Within transition-state theory on r2SCAN+rVV10, MoO2Cl2 adsorbed on a full inhibitor layer of pyridine (bound by pyridine → pyridine*; 2.1 per nm²) on a-SiO$_{2}$ (4.1 OH/nm²) (slab cell with a surface area of 1.45 nm²) (remark: not checked against measurements; one patch of a glass that a learned potential made; the slab has a lower form; with estimated vibrations) is found to have an Arrhenius E$_{des}$ for intact molecular desorption at 400 °C of 1.00 eV, a log10(A$_{des}$ / s⁻¹) for molecular desorption at 400 °C of 17.3, a log10[k$_{des}$,mol (s⁻¹)] at 250 °C of 7.6, a log10[k$_{des}$,mol (s⁻¹)] at 400 °C of 9.8 and a log10[k$_{des}$,mol (s⁻¹)] at 550 °C of 11.1.
(tert-butylimido)tris(dimethylamido)tantalum adsorbed on a full inhibitor layer of aniline (bound by aniline → C6H6N* + ½ H2; 2.0 per nm²), less one molecule per cell, on bare W(110) slab (slab cell with a surface area of 1.48 nm²) was studied in transition-state theory on optB88-vdW//r2SCAN+rVV10 (remark: not checked against measurements; with estimated vibrations), where its Arrhenius E$_{des}$ for intact molecular desorption at 250 °C equals 2.19 eV, its log10[k$_{des}$,mol (s⁻¹)] at 150 °C equals -2.3, its log10[k$_{des}$,mol (s⁻¹)] at 250 °C equals 2.7 and its log10[k$_{des}$,mol (s⁻¹)] at 350 °C equals 6.1.
MoOCl4 adsorbed on a full inhibitor layer of butanethiol (bound by BuSH → C4H9S* + ½ H2; 5.6 per nm²) on bare TiN(100) slab (slab cell with a surface area of 1.78 nm²) was studied in transition-state theory on optB88-vdW//r2SCAN+rVV10 (remark: not checked against measurements; its electronic state is in doubt; the adsorbed precursor is ionized, so this holds only at about one per cell; the reference layer relaxed to a lower form; with estimated vibrations), where its Arrhenius E$_{des}$ for intact molecular desorption at 400 °C equals 1.05 eV, its log10[k$_{des}$,mol (s⁻¹)] at 250 °C equals 6.5, its log10[k$_{des}$,mol (s⁻¹)] at 400 °C equals 8.7 and its log10[k$_{des}$,mol (s⁻¹)] at 550 °C equals 10.2.
HfCl4 adsorbed on a full inhibitor layer of bis(dimethylamino)dimethylsilane (bound by SiMe2(NMe2)2 + H* → SiC4H12N* + C2H7N; 2.0 per nm²), less one molecule per cell, on β-Si$_{3}$N$_{4}$(0001) slab carrying 6.0 OH and 6.0 NH surface groups per nm² (slab cell with a surface area of 1.50 nm²) was studied in transition-state theory on optB88-vdW//r2SCAN+rVV10 (remark: not checked against measurements; the slab has a lower form; with estimated vibrations), where its Arrhenius E$_{des}$ for intact molecular desorption at 250 °C equals 1.74 eV, its log10[k$_{des}$,mol (s⁻¹)] at 150 °C equals -2.6, its log10[k$_{des}$,mol (s⁻¹)] at 250 °C equals 1.3 and its log10[k$_{des}$,mol (s⁻¹)] at 350 °C equals 4.0.
Trimethylgallium adsorbed on a-HfO$_{2}$ (6.7 OH/nm²) (slab cell with a surface area of 1.19 nm²) was studied in transition-state theory on r2SCAN+rVV10 (remark: not checked against measurements; one patch of a glass that a learned potential made), where its Arrhenius E$_{des}$ for intact molecular desorption at 250 °C equals 1.06 eV, its log10(A$_{des}$ / s⁻¹) for molecular desorption at 250 °C equals 18.1, its log10[k$_{des}$,mol (s⁻¹)] at 150 °C equals 5.4, its log10[k$_{des}$,mol (s⁻¹)] at 250 °C equals 7.8, its log10[k$_{des}$,mol (s⁻¹)] at 350 °C equals 9.4 and its log10[k$_{des}$,mol (s⁻¹)] at 450 °C equals 10.6.
HfCl4 adsorbed on a full inhibitor layer of pyridine (bound by pyridine → pyridine*; 2.5 per nm²), less one molecule per cell, on bare Ru(0001) slab (slab cell with a surface area of 1.57 nm²) was studied in transition-state theory on optB88-vdW//r2SCAN+rVV10 (remark: not checked against measurements; with estimated vibrations), where its Arrhenius E$_{des}$ for intact molecular desorption at 250 °C equals 2.63 eV, its log10[k$_{des}$,mol (s⁻¹)] at 150 °C equals -13.8, its log10[k$_{des}$,mol (s⁻¹)] at 250 °C equals -7.8 and its log10[k$_{des}$,mol (s⁻¹)] at 350 °C equals -3.7.
Within transition-state theory on r2SCAN+rVV10, bis(ethylcyclopentadienyl)ruthenium adsorbed on a full inhibitor layer of aniline (bound by aniline + OH* → C6H6N* + H2O; 4.5 per nm²) on amorphous Al2O3 with 7.2 OH per nm² (1.11 nm² cell) (remark: not checked against measurements; one patch of a glass that a learned potential made; the slab has a lower form; with estimated vibrations) is found to have an Arrhenius E$_{des}$ for intact molecular desorption at 250 °C of 0.57 eV, a log10(A$_{des}$ / s⁻¹) for molecular desorption at 250 °C of 18.2, a log10[k$_{des}$,mol (s⁻¹)] at 150 °C of 11.4 and a log10[k$_{des}$,mol (s⁻¹)] at 250 °C of 12.7.